First-principles data

crystal  space group  case  method  remark  result
Pt2GeCO2  Pc  substitutional N impurity at the O site (3-fold site), 1 out of 8  DFT-PBEsol  doubtful  average nearest-neighbor distance at the doped site 1.873 Å
Ga2AlInAs2BiSb  Pm  -  DFT-PBEsol  -  average distance from Sb to its 4 nearest neighbors 2.663 Å; average distance from Bi to its 4 nearest neighbors 2.706 Å